Calculated properties

With optB88-vdW, we obtain for sodium silver gold telluride (Na₂AgAuTe₂) (P6̄m2) a formation energy per atom of -0.50 eV per atom.